LaLu3O6 in Pmn21, +1% biaxial strain in the (100) plane / HSE06 hybrid DFT / theoretical smallest valence-to-conduction band gap at the same k-point 3.969 eV
Li2BaGeSe2S2 in Fmm2, on the lattice of Li2PbGeSe2S2 / HSE06 hybrid DFT / theoretical smallest valence-to-conduction band gap at the same k-point 2.679 eV